Simulation summary

At the r2SCAN-D4//ωB97X-D3(BJ) level, the gas-phase ion-pair formation e⁻ + ScCl2(NEtMe) → ScCl2⁻ + NEtMe⁺ (rearranged) + e⁻ (remark: not checked against measurements) shows a thermochemical threshold energy at 0 K of 7.71 eV.

According to HSE06+rVV10 on r2SCAN+rVV10 geometries, a lone Cr atom on free-standing graphene with a V3 trivacancy (remark: the same calculation in r2SCAN+rVV10 missed its lab check) has a binding energy (at its deepest site, against the free atom, positive if bound) of 5.36 eV and an energy relative to an adatom on the pristine sheet (at its deepest site) of -5.11 eV.

According to r2SCAN on r2SCAN+rVV10 geometries, a free-standing α-Ga2O3(01-12) thin film (corundum, R-3c, 8 cation layers) (Miller indices referred to a 5.0 × 5.0 × 13.4 Å cell, 3 H2O adsorbed per 27 Å² surface cell on each side) (remark: not checked against measurements; some molecules are loosely bound and turn easily; sensitive to the arrangement of H) has a magnitude of the difference between its faces' vacuum levels of 0.01 eV.

According to TASK on r2SCAN+rVV10 geometries, the short-circuited Ru(0001)/Pca2_1-Hf0.5Zr0.5O2(111)/Ru(0001) heterostructure (6 cation planes thick, ordered alloy, hcp Ru strained to fit the film, abrupt single-domain model, polarization counted from cubic fluorite, with 1/4 O removed for each outermost cation at its top interface) (remark: not checked against measurements) has a difference between the polarities in the two interfaces' mean electron barrier (polarized up minus down) of -0.03 eV.